## monoclinic HfO2 (P21/c), interstitial Ag, charge 0, spin 1/2, about C1 symmetry, nucleus: Hf with 7 O at 2.03 to 2.30 Å, 4.36 Å from the atom with the most spin
DD-PBE0 on HSE06 geometries results
remark: hardly checked against measurements for such a metal; this charge is never the stable one; the orbital term is left out, and may be large; the isotropic part lacks core polarization
¹⁷⁷Hf isotropic hyperfine parameter a_iso: 38.6 MHz
dipolar ¹⁷⁷Hf hyperfine coupling constant T (A∥ = a_iso + 2T): 1.08 MHz